DFT results

Compound	System	Method	Remark	Result
amorphous SiO2 with 4.1×10¹⁴ OH/cm²	reaction O-H* + InMe3 → O-InMe2* + CH4 (InMe3 = trimethylindium) at a full inhibitor layer of (dimethylamino)trimethylsilane (bound by SiMe3(NMe2) + H* → SiC3H9* + C2H7N; 2.8 per nm²), surface cell area 1.45 nm²	r²SCAN+rVV10	not checked against measurements; one patch of a glass that a learned potential made; the slab has a lower form	transition-state energy referenced to the reactants at infinite separation 0.57 eV; surface reaction barrier starting from the adsorbed state 1.18 eV; ΔETS, inhibited minus uninhibited surface, each at its best site 1.20 eV; reaction energy with the products still adsorbed, referenced to the separated reactants -0.86 eV; overall reaction energy, separated reactants to separated products -1.14 eV
amorphous Si3N4 with 4.3 NH2 and 4.3 NH per nm²	reaction [C4H11N]* + HfCl4 → [C4H11N]·HfCl4* at a full inhibitor layer of butylamine (bound by BuNH2 → C4H11N*; 1.7 per nm²), 1.16 nm² cell	ωB97M-V//r²SCAN+rVV10	not checked against measurements; an unconfirmed saddle; its edge-sharing tetrahedra may be unusually reactive; one patch of a glass that a learned potential made; the reference layer relaxed to a lower form; the slab has a lower form	transition-state energy referenced to the reactants at infinite separation -0.95 eV; surface reaction barrier starting from the adsorbed state 1.64 eV